Simulation summary

[DFT (PBEsol)] triclinic As₈Mg₃Si₄Zn (space group P1): m_h* (harmonic average over directions) = 0.239 m₀
[DFT (PBEsol)] monoclinic BaCaHfO₆Zr (space group Pm), +3% uniaxial deformation along [100] (remark: doubtful): m_h* (harmonic average over directions) = 2.043 m₀
[DFT (PBE)] tetragonal GaInP₂ (space group P4̄m2): m_h* (harmonic average over directions) = 0.151 m₀, Hill-averaged shear modulus G_H = 39.01 GPa, E_VRH = 97.99 GPa, second-order elastic constant C11 = 125.8 GPa, second-order elastic constant C12 = 24.59 GPa
[DFT (PBEsol)] AgCl₆Cs₂Sb double perovskite: m_h* (harmonic average over directions) = 0.365 m₀
[DFT (PBE)] ferroelectric LiNbO₃, [11̄00], [0001] shear strain component = +6.75% (remark: doubtful): m_h* (harmonic average over directions) = 3.329 m₀
[DFT (PBE)] Mo₂S₃Se, atomically thin sheet, uniaxially strained by +1.6% along a shortest lattice vector (remark: doubtful): m_h* (harmonic average over directions) = 2.940 m₀
[AM05] Cl₄F₂Zr₃, atomically thin sheet, in-plane uniaxial ε = +1.5%, ⊥ shortest lattice translation: m_h* (harmonic average over directions) = 0.504 m₀
[DFT-LDA] Sn3Si3N8 (space group Pm), +1.2% biaxial strain in the (010) plane (remark: doubtful): m_h* (harmonic average over directions) = 1.982 m₀
[GFN1-xTB (tight binding)] hexagonal Mo₃S₆Se₂W (space group P6̄m2), +2.25% uniaxial deformation along [112̄0]: m_h* (harmonic average over directions) = 1.165 m₀, elastic strain energy = 3.956 meV per atom, σ_uniaxial (tensile > 0) = 3.042 GPa
[DFT (PBE)] TaNbV2O10 (space group Pm) (remark: doubtful): m_h* (harmonic average over directions) = 3.839 m₀
[r2SCAN+D3(BJ)] tetragonal AuO₂Sb (space group P4mm): m_h* (harmonic average over directions) = 0.567 m₀
[GFN1-xTB (tight binding)] trigonal SSeW (space group P3m1), (0001)-plane biaxial strain: +2.4%, cell clamped out of plane: m_h* (harmonic average over directions) = 0.730 m₀, elastic strain energy = 13.82 meV per atom, average of the two in-plane principal stresses (tension taken as positive) = 4.923 GPa
[DFT (PBEsol)] thortveitite-type Mg₂O₇P₂, under biaxial strain of -1.6% in the (001) plane (remark: doubtful): m_h* (harmonic average over directions) = 2.181 m₀
[DFT (PBEsol)] rhombohedral LiNbS₃ (space group R3̄), -0.75% uniaxial deformation along [11̄00]: m_h* (harmonic average over directions) = 0.734 m₀, elastic strain energy = 0.276 meV per atom, σ_uniaxial (tensile > 0) = -0.540 GPa
[GLLB-SC] orthorhombic NbO₇Y₃ (space group Cmmm): m_h* (harmonic average over directions) = 1.658 m₀
[DFT (PBE)] monoclinic O₃W (space group P2₁/c), -1% uniaxial deformation along [100] (remark: doubtful: the cells may differ in a second way, such as a distortion that only some of them made, so their differences needn't come from the stated change): m_h* (harmonic average over directions) = 1.872 m₀, elastic strain energy = 0.177 meV per atom
[rev-vdW-DF2] trigonal BGa₂N₄Sc (space group P3m1): m_h* (harmonic average over directions) = 0.712 m₀
[DFT (PBEsol)] SnGe2Si3N8 (space group Pm): m_h* (harmonic average over directions) = 2.064 m₀
[DFT (PBE)] tetragonal Pb₅STe₄ (space group I4/mmm), 1.5 GPa: m_h* (harmonic average over directions) = 0.128 m₀
[TPSS] monoclinic CdO₆Si₂Sn (space group C2/c), (001)-plane biaxial strain: +2.4%, cell clamped out of plane: m_h* (harmonic average over directions) = 1.448 m₀
[DFT (PBE)] tetragonal CsI₂Tl (space group P4/mmm) (remark: doubtful): m_h* (harmonic average over directions) = 1.032 m₀
[DFT (PBEsol)] orthorhombic Al₂GaN₃ (space group C222), 5 GPa: m_h* (harmonic average over directions) = 0.624 m₀
[r2SCAN meta-GGA] monoclinic Al₂AsP (space group Cm): m_h* (harmonic average over directions) = 0.316 m₀
[DFT-LDA] monoclinic SSeSn (space group Cm), under biaxial strain of -1% in the (001) plane: m_h* (harmonic average over directions) = 0.413 m₀